Formula; System; Functional; Remark; C 1s BE (vs. E_vac of the adsorbate-free surface, one-point calibration to experiment) [eV]
α-cristobalite SiO2(101) with 4.9 single silanols per nm²; "C atom (in C3H7Cl3MoO; bonded to 3 H and C; one of 2 alike) of the adsorbed product of the step O-MoCl4* + iPrOH → O-MoCl3(OiPr)* + HCl (earlier: MoCl5 binds at O-H and loses Cl as HCl), coverage 0.61 per nm²"; PBEsol ΔSCF on r2SCAN+rVV10 geometries; "its lab check passed, but had no case like this; the product may have lower forms"; 290.44